## adsorbed HCHO on clean TiN(100), molecular adsorbate, areal density 0.86 nm⁻²
rev-vdW-DF2 results
shortest O(adsorbate)-Ti(surface) bond length: 1.83 Å

## H2O adsorbed on bare TiSi2(001), Strukturbericht type C54, molecular adsorbate, areal density 0.64 nm⁻²
r²SCAN+rVV10 results
remark: the thin slab distorts; the surface is metastable, as it has a lower form
shortest O(adsorbate)-Ti(surface) bond length: 2.20 Å
maximum change in O–H bond length upon adsorption: 0.009 Å

## acetone adsorbed on bare anatase TiO2(101), molecular adsorbate, areal density 0.86 nm⁻²
r²SCAN+rVV10 results
shortest O(adsorbate)-Ti(surface) bond length: 2.16 Å
largest change in C–C bond distance upon adsorption: -0.018 Å
maximum change in C–O bond length upon adsorption: 0.017 Å